compound; symmetry; system; method; remark; result
WNbC2; Pmm2; lattice fixed to that of WMoC2; HISS; -; lowest optical-branch frequency at the BZ center (negative for an imaginary mode) 190.4 cm⁻¹
tetradymite-type Bi2Te2Se; -; uniaxial [1-100] strain of +3%; PET-OMat-S+D3(BJ) (machine-learned potential); -; lowest optical-branch frequency at the BZ center (negative for an imaginary mode) 39.38 cm⁻¹
LuCr2Si2; I4/mmm; -; r2SCAN meta-GGA; -; lowest optical-branch frequency at the BZ center (negative for an imaginary mode) 140.3 cm⁻¹
CIn4Cl6O; R3m; -; r²SCAN+D3(BJ); -; lowest optical-branch frequency at the BZ center (negative for an imaginary mode) -67.21 cm⁻¹
ordered In0.6Al0.4P0.8Sb0.2; R3m; (0001) biaxial strain, ε = +1.5%; r2SCAN meta-GGA; -; lowest optical-branch frequency at the BZ center (negative for an imaginary mode) 33.45 cm⁻¹
Ga6P3SbAs2; Cm; -; r2SCAN meta-GGA; -; lowest optical-branch frequency at the BZ center (negative for an imaginary mode) 52.97 cm⁻¹
ordered Ga0.5Al0.5P0.5Sb0.5; R3m; -; PET-MAD-S 1.6 (machine-learned potential); -; "lowest optical-branch frequency at the BZ center (negative for an imaginary mode) 74.18 cm⁻¹; direction-averaged lattice contribution to the thermal conductivity at 300 K 29.47 W m⁻¹ K⁻¹; in-plane (⊥ c) lattice thermal conductivity at 300 K 32.71 W m⁻¹ K⁻¹; κL along the c axis at 300 K 22.99 W m⁻¹ K⁻¹; lattice thermal conductivity (κxx + κyy + κzz)/3 at 300 K with one isotope per element 30.08 W m⁻¹ K⁻¹"
LaNiGe2Sn; I4mm; -; HSE06 hybrid DFT; -; lowest optical-branch frequency at the BZ center (negative for an imaginary mode) 84.63 cm⁻¹
Pd2AuSn2; P3m1; at 3 GPa; DFT (PBEsol); -; lowest optical-branch frequency at the BZ center (negative for an imaginary mode) 57.87 cm⁻¹
Ga2STe2; I41md; -; DFT-LDA; -; lowest optical-branch frequency at the BZ center (negative for an imaginary mode) 27.33 cm⁻¹
HfTi2; P6/mmm; -; HSE06 hybrid DFT; -; lowest optical-branch frequency at the BZ center (negative for an imaginary mode) 131.0 cm⁻¹
KCaYF6; P-6; -; HISS; -; lowest optical-branch frequency at the BZ center (negative for an imaginary mode) 59.15 cm⁻¹
RbScTe2; R-3m; uniaxial [1-100] strain of +0.5%; DFT (PBEsol); -; lowest optical-branch frequency at the BZ center (negative for an imaginary mode) 67.39 cm⁻¹
Ba2AuCuAl6; R-3m; -; DFT (PBEsol); -; lowest optical-branch frequency at the BZ center (negative for an imaginary mode) -40.36 cm⁻¹
WV2C2; R-3m; -; SevenNet-l3i5 (machine-learned potential); -; lowest optical-branch frequency at the BZ center (negative for an imaginary mode) 64.86 cm⁻¹
HfNbTa2C4; P2/m; -; DFT (PBEsol); -; "lowest optical-branch frequency at the BZ center (negative for an imaginary mode) 97.00 cm⁻¹; λ 0.617; electronic mean free path at T = 300 K 5.390 nm"
TiAu4; I4/m; uniaxial [100] strain of -1.5%; MACE-MPA-0 (machine-learned potential); -; lowest optical-branch frequency at the BZ center (negative for an imaginary mode) 59.29 cm⁻¹
ordered MgS0.2Se0.8; Immm; uniaxial [010] strain of +1.2%; r2SCAN meta-GGA; -; "lowest optical-branch frequency at the BZ center (negative for an imaginary mode) 91.51 cm⁻¹; direction-averaged lattice contribution to the thermal conductivity at 300 K 5.641 W m⁻¹ K⁻¹; lattice thermal conductivity (κxx + κyy + κzz)/3 at 300 K with one isotope per element 5.707 W m⁻¹ K⁻¹"
MgSe; R3m; -; DFT (PBEsol); -; "lowest optical-branch frequency at the BZ center (negative for an imaginary mode) 47.47 cm⁻¹; direction-averaged lattice contribution to the thermal conductivity at 300 K 14.19 W m⁻¹ K⁻¹; in-plane (⊥ c) lattice thermal conductivity at 300 K 14.41 W m⁻¹ K⁻¹; κL along the c axis at 300 K 13.74 W m⁻¹ K⁻¹; lattice thermal conductivity (κxx + κyy + κzz)/3 at 300 K with one isotope per element 15.13 W m⁻¹ K⁻¹"
ordered Hf0.5Zr1.5Pd; P4mm; at a pressure of 8 GPa; HSE06 hybrid DFT; -; lowest optical-branch frequency at the BZ center (negative for an imaginary mode) 73.84 cm⁻¹
Si7C; Amm2; -; DFT (PBEsol); -; lowest optical-branch frequency at the BZ center (negative for an imaginary mode) 82.96 cm⁻¹
ordered W0.25Mo0.75Te2; Imm2; (010) biaxial strain, ε = +3%; rVV10; -; lowest optical-branch frequency at the BZ center (negative for an imaginary mode) 21.64 cm⁻¹
MgV2S6; C2/m; (001) biaxial strain, ε = -1.5%; DFT (PBEsol); -; lowest optical-branch frequency at the BZ center (negative for an imaginary mode) 77.79 cm⁻¹
AuCuGa2O4; P-6m2; -; r2SCAN meta-GGA; -; lowest optical-branch frequency at the BZ center (negative for an imaginary mode) 50.50 cm⁻¹
Sr2EuCaMg2; I4/mmm; -; r2SCAN meta-GGA; not the ground state; lowest optical-branch frequency at the BZ center (negative for an imaginary mode) 47.96 cm⁻¹
Cd2HgS2Te; Imm2; -; PET-OMat-S+D3(BJ) (machine-learned potential); -; lowest optical-branch frequency at the BZ center (negative for an imaginary mode) 20.69 cm⁻¹
AgTl2AlF6; Fm-3m; -; r2SCAN meta-GGA; -; lowest optical-branch frequency at the BZ center (negative for an imaginary mode) 33.58 cm⁻¹
GdCuMnGe2; I-4m2; -; SevenNet-l3i5 (machine-learned potential); -; lowest optical-branch frequency at the BZ center (negative for an imaginary mode) 84.08 cm⁻¹
TiSe; P63/mmc; -1% uniaxial strain along [0001]; HSE06 hybrid DFT; -; lowest optical-branch frequency at the BZ center (negative for an imaginary mode) 179.1 cm⁻¹
LaLiSTe; R-3m; -; HSE06 hybrid DFT; -; lowest optical-branch frequency at the BZ center (negative for an imaginary mode) 53.18 cm⁻¹
CsKPdGe2; P-6m2; +2% biaxial strain in the (10-10) plane, other dimensions held; HSE06 hybrid DFT; -; lowest optical-branch frequency at the BZ center (negative for an imaginary mode) 18.34 cm⁻¹
RbO2Cl; Cmcm; -0.5% biaxial strain in the (001) plane; r2SCAN meta-GGA; -; "lowest optical-branch frequency at the BZ center (negative for an imaginary mode) 26.38 cm⁻¹; average electronic part of the relative permittivity 2.465; directionally averaged long-wavelength refractive index 1.570"